Simulation summary

| crystal | space group | system | theory | result |
|---|---|---|---|---|
| Nb3In | Pm-3n | at 12 GPa | PBEsol+DMFT | long-time d-shell moment in the paramagnet (maximum over sites) 0.173 μ_B; largest instantaneous d-shell moment m_inst 1.743 μ_B; quasiparticle mass enhancement 1.137 |
| gamma'-MoC | P6_3/mmc | at 4 GPa | PBEsol+DMFT | long-time d-shell moment in the paramagnet (maximum over sites) 0.126 μ_B; largest instantaneous d-shell moment m_inst 1.724 μ_B; quasiparticle mass enhancement 1.090 |
| Al1 Co3 Y1 Zr1 | R3m | - | PBEsol+DMFT | long-time d-shell moment in the paramagnet (maximum over sites) 0.178 μ_B; largest instantaneous d-shell moment m_inst 1.445 μ_B; quasiparticle mass enhancement 1.308 |
| Ag2 Ni5 | I4/mmm | - | PBEsol+DMFT | long-time d-shell moment in the paramagnet (maximum over sites) 0.354 μ_B; largest instantaneous d-shell moment m_inst 1.038 μ_B; quasiparticle mass enhancement 2.440 |
| Co4 Nb1 Ni1 | F-43m | - | PBEsol+DMFT | long-time d-shell moment in the paramagnet (maximum over sites) 0.507 μ_B; largest instantaneous d-shell moment m_inst 1.757 μ_B; quasiparticle mass enhancement 1.898 |
| Rh1 Ru1 | Pm-3m | cell parameters taken from RhAl | PBEsol+DMFT | long-time d-shell moment in the paramagnet (maximum over sites) 0.365 μ_B; largest instantaneous d-shell moment m_inst 1.640 μ_B; quasiparticle mass enhancement 1.377 |
| Cu1 Ni2 Y2 | Immm | - | PBEsol+DMFT | long-time d-shell moment in the paramagnet (maximum over sites) 0.024 μ_B; largest instantaneous d-shell moment m_inst 1.001 μ_B; quasiparticle mass enhancement 1.112 |
| Na1 Rh1 Te2 | P-3m1 | - | PBEsol+DMFT | long-time d-shell moment in the paramagnet (maximum over sites) 0.000 μ_B; largest instantaneous d-shell moment m_inst 1.131 μ_B |
| C1 Nb1 | P-62m | - | PBEsol+DMFT | long-time d-shell moment in the paramagnet (maximum over sites) 0.133 μ_B; largest instantaneous d-shell moment m_inst 1.665 μ_B; quasiparticle mass enhancement 1.075 |
| C1 N4 Ta4 V1 | P3m1 | - | PBEsol+DMFT | long-time d-shell moment in the paramagnet (maximum over sites) 0.218 μ_B; largest instantaneous d-shell moment m_inst 1.725 μ_B; quasiparticle mass enhancement 1.136 |
| Co1 Ni5 | P4/mmm | uniaxial [110] strain of +0.8% | PBEsol+DMFT | long-time d-shell moment in the paramagnet (maximum over sites) 1.167 μ_B; largest instantaneous d-shell moment m_inst 1.725 μ_B; quasiparticle mass enhancement 2.420 |
| fluorite-type CoSi2 | Fm-3m | - | PBEsol+DMFT | long-time d-shell moment in the paramagnet (maximum over sites) 0.038 μ_B; largest instantaneous d-shell moment m_inst 1.274 μ_B; quasiparticle mass enhancement 1.107 |
| C11b Cr2Al | I4/mmm | - | PBEsol+DMFT | long-time d-shell moment in the paramagnet (maximum over sites) 0.275 μ_B; largest instantaneous d-shell moment m_inst 1.950 μ_B; quasiparticle mass enhancement 1.336 |
| Mg2 Ni2 Y1 | I4/mmm | - | PBEsol+DMFT | long-time d-shell moment in the paramagnet (maximum over sites) 0.042 μ_B; largest instantaneous d-shell moment m_inst 0.931 μ_B; quasiparticle mass enhancement 1.151 |
| CoNi3 | R-3m | - | PBEsol+DMFT | long-time d-shell moment in the paramagnet (maximum over sites) 0.984 μ_B; largest instantaneous d-shell moment m_inst 1.672 μ_B; quasiparticle mass enhancement 2.321 |
| Ca2 La1 Ni1 Sr1 | P4/mmm | biaxial ε∥ = -2.25%, (100) plane | PBEsol+DMFT | long-time d-shell moment in the paramagnet (maximum over sites) 0.009 μ_B; largest instantaneous d-shell moment m_inst 0.924 μ_B; quasiparticle mass enhancement 1.022 |